Q: What does r2SCAN meta-GGA give for the 197Au Mössbauer spectrum of tetragonal Ga3AuPt4La2 in P-4m2?
A: The quadrupole splitting (Au) is -0.28 mm/s, the field gradient Vzz (Au) is -2.61 ×10²¹ V/m² and the field gradient's asymmetry (Au) is 0.00.

Q: What does r2SCAN meta-GGA give for the 193Ir Mössbauer spectrum of triclinic Ir2Co7Fe in P-1?
A: The quadrupole splitting (Ir) is -0.24 mm/s, the field gradient Vzz (Ir) is -1.40 ×10²¹ V/m² and the field gradient's asymmetry (Ir) is 0.79.

Q: What does r2SCAN meta-GGA give for the 193Ir Mössbauer spectrum of monoclinic AuIrBa2 in P21/m?
A: The quadrupole splitting (Ir) is 1.15 mm/s, the field gradient Vzz (Ir) is 7.42 ×10²¹ V/m² and the field gradient's asymmetry (Ir) is 0.15.

Q: What does r2SCAN meta-GGA give for the 197Au Mössbauer spectrum of rhombohedral Ga4Au2PtCa in R-3m?
A: The quadrupole splitting (Au) is 3.05 mm/s, the field gradient Vzz (Au) is 28.7 ×10²¹ V/m² and the field gradient's asymmetry (Au) is 0.00.

Q: What does r2SCAN meta-GGA give for the 197Au Mössbauer spectrum of orthorhombic In2AuPd5 in Pbam?
A: The quadrupole splitting (Au) is -1.34 mm/s, the field gradient Vzz (Au) is -12.5 ×10²¹ V/m² and the field gradient's asymmetry (Au) is 0.18.

Task: estimate the r2SCAN meta-GGA result for the 193Ir Mössbauer spectrum of orthorhombic Al3Ir2Ba in Cmcm.
Answer: quadrupole splitting (Ir) -4.98 mm/s, field gradient Vzz (Ir) -32.3 ×10²¹ V/m² and field gradient's asymmetry (Ir) 0.02

Q: What does r²SCAN+rVV10 give for the 197Au Mössbauer spectrum of monoclinic AuBaLiS2 in P2/c?
A: The quadrupole splitting (Au) is -6.00 mm/s, the field gradient Vzz (Au) is -56.4 ×10²¹ V/m² and the field gradient's asymmetry (Au) is 0.16.

Q: What does r²SCAN+rVV10 give for the 197Au Mössbauer spectrum of CsAuS3 in C2/c?
A: The quadrupole splitting (Au) is -5.96 mm/s, the field gradient Vzz (Au) is -56.0 ×10²¹ V/m² and the field gradient's asymmetry (Au) is 0.15.

Q: What does r2SCAN meta-GGA give for the 197Au Mössbauer spectrum of tetragonal Zn4AuPt3Sr2 in P-4m2?
A: The quadrupole splitting (Au) is 2.63 mm/s, the field gradient Vzz (Au) is 24.8 ×10²¹ V/m² and the field gradient's asymmetry (Au) is 0.00.

Task: estimate the r2SCAN meta-GGA result for the 197Au Mössbauer spectrum of rhombohedral AuPt3 in R-3m.
Answer: quadrupole splitting (Au) -0.14 mm/s, field gradient Vzz (Au) -1.29 ×10²¹ V/m² and field gradient's asymmetry (Au) 0.00

Task: estimate the r2SCAN meta-GGA result for the 193Ir Mössbauer spectrum of W2IrB2 in Immm.
Answer: quadrupole splitting (Ir) 0.51 mm/s, field gradient Vzz (Ir) 3.14 ×10²¹ V/m² and field gradient's asymmetry (Ir) 0.53

Task: estimate the r2SCAN meta-GGA result for the 197Au Mössbauer spectrum of MnAu4Al2 in I4/mmm.
Answer: quadrupole splitting (Au) 1.10 mm/s, field gradient Vzz (Au) 10.3 ×10²¹ V/m² and field gradient's asymmetry (Au) 0.24

Q: What does r2SCAN meta-GGA give for the 197Au Mössbauer spectrum of tetragonal Ga4AuCu3La2 in P-4m2?
A: The quadrupole splitting (Au) is -0.59 mm/s, the field gradient Vzz (Au) is -5.59 ×10²¹ V/m² and the field gradient's asymmetry (Au) is 0.00.

Q: What does r2SCAN meta-GGA give for the 193Ir Mössbauer spectrum of tetragonal GaIr2Mg in P4/mmm?
A: The quadrupole splitting (Ir) is -0.18 mm/s, the field gradient Vzz (Ir) is -1.16 ×10²¹ V/m² and the field gradient's asymmetry (Ir) is 0.00.

Q: What does r2SCAN meta-GGA give for the 193Ir Mössbauer spectrum of MoIr2Al8 in Immm?
A: The quadrupole splitting (Ir) is 2.73 mm/s, the field gradient Vzz (Ir) is 15.3 ×10²¹ V/m² and the field gradient's asymmetry (Ir) is 0.99.

Q: What does r²SCAN+rVV10 give for the 193Ir Mössbauer spectrum of monoclinic IrSnS3 in P21/m?
A: The quadrupole splitting (Ir) is 1.55 mm/s, the field gradient Vzz (Ir) is 9.94 ×10²¹ V/m² and the field gradient's asymmetry (Ir) is 0.29.